Computed values

* oxygen vacancy (V_O) in the vicinity of the SiO2/Si(110) interface, 2-coordinated site (all Si) in amorphous SiO2, 3.4 Å away from interface 2: r2SCAN (remark: one site in one model; one charge is only metastable; the carrier is trapped on other atoms nearby; its rebonding leaves an atom further out short of a bond; the same calculation in HSE06 missed its lab check) transition level above valence band of Si (+1/0) -1.03 eV